DFT results

GaAsO4 (P-421m) was studied in hybrid DFT (HSE06), where its calculated least direct gap equals 2.74 eV.